Relaxed structures from a DFT study of interstitial Zn at the perfect screw dislocation in GaAs (F-43m)

They can include metastable forms and reference structures, such as a clean host or a free molecule. Learned potentials proposed many of the starting structures, and made any amorphous part.

The defect in the dipole's cell (As288Ga288Zn), relaxed in r2SCAN:
577
Lattice="21.2493 -19.6576 2.0034 20.655 19.6576 -2.0062 0 0 16.0337" pbc="T T T"
Ga 30.105 10.232 -0.969
As 13.843 9.343 -0.754
As 27.775 9.464 -0.754
Ga 13.84 6.888 -0.682
As 25.467 6.177 -0.562
Ga 16.156 10.176 -0.598
Ga 23.124 10.261 -0.568
As 16.156 12.632 -0.564
Ga 25.43 13.564 -0.593
As 18.511 6.121 -0.507
Ga 20.82 6.964 -0.489
As 20.812 9.419 -0.53
As 23.116 12.718 -0.507
Ga 18.464 13.475 -0.472
Ga 18.538 3.669 -0.365
As 18.441 15.929 -0.326
Ga 20.74 16.786 -0.294
Ga 33.893 0.352 0.041
Ga 40.723 0.401 0.02
As 20.659 19.235 -0.033
Ga 5.791 0.484 0.113
As 25.694 -3.66 0.385
Ga 14.12 -2.958 0.38
As 5.688 2.923 0.385
Ga 28.006 -2.816 0.472
Ga 35.994 3.622 0.452
Ga 29.876 0.601 0.649
Ga 8.004 3.693 0.62
As 11.852 -3.884 0.693
As 33.688 2.766 0.652
As 8.01 6.158 0.733
As 30.413 -6.953 0.84
Ga 11.81 -6.299 0.774
Ga 31.284 6.953 0.908
As 10.34 9.391 0.981
As 31.291 9.412 0.985
As 9.459 -6.97 1.122
Ga 10.331 6.932 1.063
Ga 32.746 -6.23 1.234
As 28.937 6.258 1.22
Ga 12.679 10.135 1.224
As 32.743 -3.781 1.344
As 12.727 2.781 1.328
Ga 28.956 3.835 1.314
Ga 26.611 10.29 1.288
As 15.02 6.083 1.367
Ga 24.299 7 1.446
As 17.328 9.373 1.422
As 24.295 9.456 1.42
As 26.614 12.749 1.363
Ga 14.998 13.43 1.44
Ga 7.043 -2.766 1.527
Ga 15.032 3.627 1.515
As 21.988 6.156 1.523
Ga 17.333 6.918 1.473
Ga 19.64 10.214 1.474
As 19.631 12.669 1.524
Ga 21.939 13.514 1.522
As 4.741 -3.636 1.584
Ga 35.049 -2.949 1.606
As 26.666 2.898 1.586
As 10.712 -0.57 1.659
As 19.705 2.85 1.676
Ga 22.006 3.701 1.661
As 21.906 15.967 1.678
Ga 12.946 0.366 1.915
Ga 26.58 0.424 1.892
As 17.492 -0.457 2.016
As 35.006 -0.502 2.011
As 24.313 -0.401 1.983
Ga 2.282 0.441 2.003
Ga 19.781 0.402 1.956
As 6.962 -0.332 2.094
Ga 37.291 0.371 2.053
As 20.008 -16.807 2.296
Ga 22.311 -15.953 2.309
As 22.19 -3.695 2.285
Ga 17.567 -2.907 2.27
Ga 24.489 -2.839 2.321
As 22.285 -13.499 2.445
As 19.921 -6.99 2.441
Ga 22.23 -6.147 2.444
As 15.267 -3.755 2.401
As 37.187 2.814 2.401
Ga 4.535 3.731 2.407
Ga 17.631 -12.74 2.496
Ga 24.597 -12.661 2.518
As 17.621 -10.284 2.545
As 24.595 -10.203 2.547
Ga 19.935 -9.445 2.492
Ga 15.279 -6.208 2.538
As 15.316 -13.575 2.601
As 26.913 -6.902 2.604
As 29.263 -3.615 2.606
Ga 10.611 -2.915 2.613
Ga 26.909 -9.359 2.678
As 9.177 3.01 2.721
Ga 12.966 -9.478 2.761
As 12.968 -7.029 2.774
Ga 29.246 -6.091 2.779
Ga 32.478 3.671 2.785
As 32.477 6.128 2.849
Ga 30.11 10.253 3.041
Ga 9.078 0.606 3.068
Ga 29.905 0.723 3.126
As 11.526 6.099 3.135
As 33.945 -7.082 3.227
Ga 8.288 -6.097 3.19
Ga 11.526 3.634 3.229
Ga 31.566 -2.908 3.341
As 30.118 3.118 3.33
Ga 13.85 6.891 3.338
Ga 27.765 7.038 3.267
As 13.85 9.343 3.269
As 27.776 9.487 3.266
As 8.314 -3.627 3.363
As 25.46 6.192 3.445
Ga 16.163 10.174 3.415
Ga 23.121 10.254 3.442
Ga 25.425 13.554 3.409
As 18.504 6.11 3.503
Ga 20.815 6.956 3.519
As 20.808 9.412 3.479
As 16.164 12.628 3.452
As 23.114 12.71 3.501
Ga 18.471 13.473 3.54
As 36.242 -3.775 3.584
Ga 3.549 -2.83 3.647
As 16.216 2.808 3.583
Ga 18.527 3.655 3.648
Ga 25.477 3.737 3.564
Ga 38.538 -2.915 3.706
As 23.172 2.892 3.684
As 18.448 15.927 3.689
Ga 20.745 16.787 3.72
As 27.824 -0.33 3.926
As 38.501 -0.464 3.985
As 3.393 -0.392 3.986
As 20.926 -0.428 3.987
Ga 16.26 0.37 3.963
Ga 23.189 0.444 3.952
Ga 40.779 0.402 4.019
As 20.675 19.236 3.999
As 13.934 -0.484 4.067
Ga 5.659 0.441 4.072
Ga 33.9 0.372 4.083
As 23.481 -16.77 4.289
Ga 18.837 -15.995 4.337
As 18.729 -3.73 4.29
Ga 21.025 -2.875 4.257
As 31.645 -0.547 4.315
Ga 18.759 -6.183 4.439
As 25.685 -3.638 4.388
Ga 14.078 -2.928 4.388
As 5.712 2.908 4.394
As 18.806 -13.54 4.479
As 25.763 -13.474 4.528
Ga 21.117 -12.696 4.46
As 21.106 -10.24 4.499
Ga 23.421 -9.4 4.534
As 16.451 -7.021 4.529
As 23.41 -6.943 4.473
Ga 27.988 -2.769 4.451
Ga 35.997 3.635 4.465
Ga 14.15 -12.752 4.65
Ga 16.459 -9.474 4.567
Ga 25.724 -6.098 4.562
Ga 28.076 -12.656 4.698
As 14.147 -10.303 4.717
As 28.079 -10.203 4.703
As 11.744 -3.662 4.679
As 33.692 2.789 4.66
Ga 7.999 3.832 4.679
As 30.415 -6.973 4.843
Ga 11.759 -6.146 4.775
As 7.989 6.252 4.755
Ga 30.407 -9.429 4.931
Ga 31.275 6.96 4.918
As 10.343 9.404 4.988
As 31.287 9.417 4.991
As 9.451 -6.941 5.138
Ga 10.336 6.948 5.067
Ga 32.766 -6.299 5.192
As 28.931 6.248 5.25
Ga 12.676 10.156 5.24
As 32.809 -3.877 5.258
Ga 26.599 10.302 5.3
As 12.721 2.731 5.369
Ga 28.906 3.812 5.365
As 15.017 6.064 5.386
As 17.329 9.368 5.436
As 24.291 9.453 5.432
As 26.598 12.751 5.377
Ga 14.995 13.434 5.448
Ga 7.061 -2.807 5.503
Ga 15.03 3.602 5.54
As 21.984 6.158 5.534
Ga 17.331 6.91 5.487
Ga 24.294 6.996 5.46
Ga 19.642 10.212 5.486
As 19.636 12.669 5.537
Ga 21.946 13.518 5.533
As 4.746 -3.651 5.586
Ga 35.082 -2.962 5.592
As 26.619 2.939 5.588
Ga 9.041 0.555 5.673
As 19.706 2.85 5.686
Ga 22.008 3.705 5.671
As 21.917 15.973 5.689
Ga 19.767 0.401 5.945
Ga 26.618 0.489 5.85
As 17.489 -0.463 5.97
As 35.134 -0.513 5.955
As 6.832 -0.387 6.026
As 24.348 -0.382 5.976
Ga 37.381 0.374 6.028
Ga 12.85 0.327 6.132
Ga 2.303 0.441 6.052
As 20.017 -16.808 6.304
Ga 22.316 -15.958 6.315
As 22.194 -3.687 6.298
Ga 17.558 -2.91 6.268
Ga 24.491 -2.824 6.33
As 15.26 -3.761 6.384
As 37.2 2.809 6.399
Ga 4.536 3.731 6.39
As 22.29 -13.504 6.453
Ga 17.633 -12.733 6.507
Ga 24.6 -12.663 6.527
Ga 19.937 -9.44 6.504
As 19.924 -6.984 6.455
Ga 15.277 -6.213 6.535
Ga 22.233 -6.142 6.454
As 15.319 -13.565 6.617
As 17.624 -10.277 6.559
As 24.59 -10.21 6.553
As 26.899 -6.932 6.603
As 29.223 -3.666 6.571
Ga 12.962 -9.475 6.737
Ga 26.908 -9.39 6.679
As 12.96 -7.022 6.723
As 9.171 2.869 6.654
Ga 29.222 -6.124 6.773
Ga 10.61 -3.014 6.827
Ga 32.43 3.648 6.78
As 31.622 -0.579 6.896
As 32.457 6.112 6.855
Ga 31.558 -3.017 7.134
As 10.695 -0.59 7.084
As 11.51 6.1 7.138
Ga 30.104 10.246 7.053
As 33.937 -7.058 7.239
Ga 8.268 -6.103 7.212
Ga 11.481 3.638 7.205
As 30.091 2.949 7.286
Ga 13.84 6.889 7.344
Ga 27.751 7.065 7.268
As 13.843 9.344 7.276
As 27.767 9.501 7.274
As 8.272 -3.647 7.404
Ga 16.158 10.175 7.424
Ga 25.431 13.562 7.43
As 18.513 6.121 7.516
As 25.457 6.193 7.46
Ga 20.823 6.963 7.533
As 20.814 9.419 7.492
Ga 23.126 10.262 7.454
As 16.155 12.632 7.462
As 23.118 12.718 7.516
Ga 18.465 13.474 7.549
As 36.24 -3.772 7.595
As 16.243 2.812 7.603
Ga 25.474 3.737 7.604
Ga 38.536 -2.916 7.715
Ga 3.564 -2.824 7.655
As 23.169 2.893 7.699
Ga 18.541 3.669 7.659
As 18.44 15.928 7.7
Ga 20.739 16.785 7.728
As 27.687 -0.415 7.886
Ga 33.796 0.324 7.873
As 38.499 -0.467 7.998
As 3.493 -0.381 8.014
As 20.91 -0.421 7.996
Ga 16.425 0.377 7.972
Ga 23.196 0.442 7.951
Ga 40.766 0.403 8.033
As 20.659 19.234 7.999
As 14.185 -0.506 8.057
Ga 5.794 0.484 8.133
Ga 29.851 0.628 8.098
As 23.482 -16.767 8.303
Ga 18.844 -15.992 8.344
As 18.719 -3.723 8.298
Ga 21.019 -2.869 8.266
Ga 18.751 -6.178 8.448
As 25.676 -3.666 8.391
Ga 14.122 -2.955 8.399
Ga 27.983 -2.823 8.446
As 5.691 2.924 8.404
As 18.81 -13.54 8.485
As 25.767 -13.472 8.54
Ga 21.12 -12.698 8.466
As 21.107 -10.244 8.506
Ga 23.42 -9.406 8.543
As 16.44 -7.015 8.539
As 23.405 -6.953 8.482
Ga 35.975 3.602 8.455
Ga 16.447 -9.472 8.576
Ga 25.717 -6.119 8.565
As 33.659 2.733 8.624
Ga 8.006 3.696 8.638
Ga 14.13 -12.745 8.658
Ga 28.074 -12.635 8.742
As 14.125 -10.282 8.724
As 28.077 -10.187 8.728
As 11.854 -3.88 8.712
As 30.41 -6.962 8.844
Ga 11.812 -6.294 8.793
As 8.011 6.162 8.75
Ga 30.411 -9.422 8.941
Ga 31.285 6.964 8.926
As 10.338 9.401 8.998
As 31.292 9.42 9.003
As 9.46 -6.959 9.141
Ga 10.332 6.939 9.08
Ga 32.738 -6.208 9.176
As 32.751 -3.753 9.209
As 28.934 6.28 9.233
Ga 12.665 10.181 9.234
As 12.727 2.783 9.347
Ga 28.952 3.862 9.312
Ga 26.611 10.294 9.325
As 15.02 6.087 9.391
As 17.327 9.377 9.445
As 24.296 9.459 9.445
As 26.615 12.752 9.39
Ga 7.043 -2.766 9.548
Ga 15.031 3.63 9.538
As 21.99 6.157 9.547
Ga 17.333 6.921 9.494
Ga 24.299 7.004 9.473
Ga 19.639 10.216 9.495
As 19.627 12.671 9.547
Ga 14.978 13.452 9.45
Ga 21.936 13.515 9.543
As 4.742 -3.637 9.607
Ga 35.057 -2.934 9.582
As 26.67 2.907 9.587
As 10.711 -0.568 9.678
As 19.71 2.85 9.701
Ga 22.011 3.702 9.688
As 21.901 15.967 9.702
As 35 -0.483 9.876
Ga 12.944 0.368 9.935
Ga 26.604 0.432 9.892
As 17.496 -0.456 10.044
As 24.333 -0.395 9.995
Ga 2.282 0.439 10.029
Ga 19.786 0.403 9.993
Ga 37.294 0.372 9.994
As 6.961 -0.331 10.116
As 20.016 -16.807 10.314
Ga 22.316 -15.951 10.327
As 22.196 -3.693 10.303
Ga 17.569 -2.906 10.292
Ga 24.498 -2.835 10.339
As 15.269 -3.753 10.421
As 37.175 2.809 10.404
Ga 4.536 3.732 10.426
As 22.286 -13.498 10.463
Ga 17.624 -12.747 10.511
Ga 24.597 -12.663 10.535
Ga 19.933 -9.446 10.51
As 19.922 -6.99 10.459
Ga 22.233 -6.145 10.462
As 15.307 -13.588 10.611
As 17.619 -10.288 10.561
As 24.592 -10.206 10.563
As 26.904 -6.915 10.614
Ga 15.28 -6.206 10.557
As 29.242 -3.654 10.58
Ga 10.612 -2.912 10.632
Ga 29.955 0.697 10.575
Ga 26.905 -9.368 10.693
As 9.177 3.013 10.739
Ga 12.967 -9.475 10.779
As 12.97 -7.026 10.793
Ga 29.231 -6.115 10.783
Ga 32.477 3.646 10.759
As 32.477 6.109 10.855
Ga 9.078 0.609 11.087
Ga 30.112 10.247 11.063
As 33.913 -7.021 11.224
Ga 8.29 -6.096 11.212
Ga 31.57 -3.002 11.186
Ga 11.525 3.64 11.247
As 11.524 6.107 11.152
As 30.136 3.02 11.257
Ga 27.782 7.01 11.303
As 13.836 9.373 11.28
As 27.783 9.467 11.295
As 8.316 -3.626 11.383
Ga 13.843 6.913 11.351
Ga 16.154 10.19 11.429
Ga 25.425 13.556 11.432
As 31.764 -0.594 11.474
As 18.504 6.111 11.522
As 25.468 6.186 11.466
Ga 20.814 6.958 11.539
As 20.808 9.413 11.498
Ga 23.12 10.255 11.463
As 16.144 12.647 11.466
As 23.113 12.71 11.521
As 36.209 -3.749 11.595
As 16.217 2.807 11.601
Ga 25.495 3.731 11.576
Ga 18.456 13.484 11.556
Ga 38.513 -2.904 11.719
Ga 3.545 -2.831 11.669
As 23.19 2.887 11.706
Ga 18.528 3.656 11.668
As 18.424 15.939 11.706
Ga 20.726 16.791 11.738
As 27.969 -0.309 11.86
As 38.439 -0.455 11.988
As 3.389 -0.393 12.012
As 20.962 -0.424 12.015
Ga 16.258 0.369 11.984
Ga 23.241 0.438 11.987
Ga 33.942 0.376 11.975
Ga 40.737 0.4 12.035
As 20.641 19.239 12.017
As 13.932 -0.485 12.086
Ga 5.655 0.441 12.094
As 23.482 -16.77 12.309
Ga 18.828 -15.996 12.348
As 18.738 -3.729 12.309
Ga 21.037 -2.873 12.279
As 25.712 -3.631 12.401
Ga 14.077 -2.929 12.406
Ga 28.02 -2.747 12.43
As 5.711 2.909 12.413
As 18.803 -13.541 12.493
As 25.764 -13.472 12.546
Ga 21.116 -12.695 12.476
As 21.108 -10.239 12.516
As 16.454 -7.023 12.546
As 23.418 -6.938 12.49
Ga 18.762 -6.182 12.457
Ga 35.979 3.621 12.479
Ga 16.458 -9.477 12.583
Ga 23.423 -9.397 12.551
Ga 25.736 -6.093 12.578
Ga 14.146 -12.761 12.661
Ga 28.078 -12.651 12.716
As 14.147 -10.31 12.732
As 28.08 -10.198 12.721
As 11.744 -3.664 12.697
As 33.669 2.767 12.655
Ga 7.999 3.834 12.697
Ga 11.759 -6.149 12.794
As 7.989 6.256 12.774
Ga 30.407 -9.416 12.949
As 30.411 -6.958 12.858
Ga 31.285 6.93 12.931
As 10.34 9.415 13.007
As 31.288 9.393 13.008
Ga 10.335 6.957 13.085
As 9.452 -6.947 13.158
Ga 32.748 -6.228 13.208
As 32.75 -3.787 13.266
As 28.968 6.145 13.259
Ga 12.667 10.19 13.255
Ga 26.603 10.292 13.32
As 12.719 2.732 13.384
Ga 28.964 3.671 13.39
As 15.013 6.069 13.393
As 17.324 9.374 13.445
As 24.293 9.447 13.449
As 26.6 12.743 13.395
Ga 7.061 -2.808 13.521
Ga 17.327 6.915 13.499
Ga 24.298 6.989 13.478
Ga 19.637 10.217 13.5
As 19.63 12.674 13.547
Ga 14.978 13.452 13.467
Ga 21.941 13.521 13.547
As 4.746 -3.651 13.606
Ga 35.045 -2.936 13.611
As 26.643 2.922 13.605
Ga 15.027 3.605 13.551
As 21.986 6.155 13.55
Zn 31.245 -0.314 13.678
Ga 9.04 0.556 13.691
As 19.712 2.848 13.701
Ga 22.016 3.702 13.686
As 21.912 15.976 13.7
Ga 26.767 0.484 13.853
As 17.495 -0.465 13.984
As 35.021 -0.488 13.983
As 6.833 -0.388 14.044
As 24.456 -0.38 13.999
Ga 19.776 0.399 13.96
Ga 37.302 0.366 14.046
Ga 12.845 0.326 14.148
Ga 2.279 0.441 14.069
As 20.004 -16.809 14.317
Ga 22.308 -15.96 14.33
As 22.215 -3.682 14.316
Ga 17.56 -2.912 14.284
As 15.261 -3.765 14.4
Ga 24.521 -2.824 14.351
As 37.184 2.807 14.417
Ga 4.531 3.73 14.406
As 22.287 -13.504 14.469
Ga 17.628 -12.739 14.523
Ga 24.599 -12.662 14.543
Ga 19.937 -9.44 14.521
As 19.93 -6.983 14.472
Ga 22.242 -6.138 14.472
As 15.313 -13.576 14.63
As 17.623 -10.281 14.575
As 24.592 -10.207 14.57
As 26.907 -6.923 14.624
Ga 15.276 -6.218 14.551
As 29.236 -3.639 14.61
Ga 26.911 -9.383 14.697
As 12.959 -7.031 14.74
As 9.171 2.869 14.671
Ga 12.96 -9.486 14.754
Ga 29.23 -6.106 14.793
Ga 10.609 -3.016 14.843
Ga 32.425 3.609 14.831
As 32.459 6.083 14.875
As 10.693 -0.591 15.101
Ga 8.267 -6.107 15.229
Ga 11.48 3.638 15.22
As 11.509 6.1 15.153
As 33.911 -7.013 15.266
Ga 31.573 -3.08 15.284
Ga 27.774 7.016 15.266
As 8.272 -3.651 15.421
As 30.124 2.806 15.381
As 36.207 -3.751 15.617
As 16.241 2.811 15.612
Ga 25.487 3.721 15.625
Ga 38.51 -2.905 15.737
Ga 3.56 -2.821 15.668
As 23.178 2.887 15.711
As 31.719 -0.712 15.874
Ga 23.229 0.436 15.949
As 38.437 -0.458 16.03
As 3.487 -0.379 16.023
As 20.931 -0.421 16
As 27.781 -0.403 15.986
Ga 16.422 0.376 15.98
As 14.182 -0.508 16.069
As 23.474 -16.767 16.318
As 18.723 -3.723 16.312
Ga 21.025 -2.869 16.278
Ga 18.832 -15.996 16.359
As 18.806 -13.542 16.501
Ga 21.117 -12.699 16.481
As 21.108 -10.244 16.523
As 23.41 -6.95 16.5
Ga 18.751 -6.178 16.464
As 25.764 -13.472 16.556
Ga 16.445 -9.476 16.593
Ga 23.421 -9.404 16.56
As 16.439 -7.019 16.555
Ga 25.724 -6.112 16.588
Ga 14.129 -12.759 16.676
As 14.123 -10.293 16.741
As 28.076 -10.185 16.747
Ga 28.072 -12.634 16.76
Ga 30.408 -9.416 16.964
